DFT results

compound	symmetry	method	result
Ca3Ga2Cl8	C2/m	r²SCAN+rVV10	volume 29.6 Å³ per atom
Na2U(PO4)2	P-3	r²SCAN+U shifted to the HSE06 gap	refractive index at 589 nm (across c) 1.62; refractive index at 589 nm (along c) 1.64
Cs2Cu2PaS4	C2/m	r²SCAN+rVV10	formation energy -1.34 eV per atom
Ca3PdSn3Ge2	P-62m	r2SCAN	colour CIELAB (L*) 78; colour CIELAB (a*) 1; colour CIELAB (b*) 1; colour CIELAB (C*) 1
NiAlCrO4	P41	r²SCAN+U	electron mass (in the ab plane) 12 m_e; electron mass (along c) 8.4 m_e
Hf3Ni2AuZn3	P-62m	r2SCAN	absorption of a small sphere in water (400 to 700 nm) 12 μm²/μm³; absorption of a small sphere in water (700 to 1350 nm) 5.9 μm²/μm³
Sr2RuZn6	P-3m1	r2SCAN	electrons per atom (filled shells, Ru 4d) 8.1; band centre from the Fermi level (filled shells, Ru 4d) -1.51 eV; electrons per atom (filled shells, Zn 3d) 10; band centre from the Fermi level (filled shells, Zn 3d) -7.31 eV
YBi5	Cmmm	r²SCAN+rVV10	states at Fermi level with spin-orbit coupling 0.61 per eV per atom
Gd2CoSiI2	P3m1	r²SCAN+rVV10	states at the Fermi level 0.29 per eV per atom
KCa3RhO6	R-3c	r2SCAN	electrons per atom (filled shells, K 3p) 5.9; band centre from the valence band top (filled shells, K 3p) -12.42 eV; electrons per atom (filled shells, Rh 4d) 6.7; band centre from the valence band top (filled shells, Rh 4d) -4.35 eV; electrons per atom (filled shells, O 2p) 5.1; band centre from the valence band top (filled shells, O 2p) -2.54 eV
Nd2Ti3O8Cl2	Pbcn	r2SCAN	mean electron effective mass 15.00 electron masses
V3W3Cr	P-1	r2SCAN	nearest neighbours (W–Cr) 2.56 Å; nearest neighbours (V–Cr) 2.59 Å; nearest neighbours (V–W) 2.60 Å